Simulation summary

r2SCAN+SOC run on Zr3Ti3Ge2P (P-62m) finished: volume per atom = 17.5 A^3/atom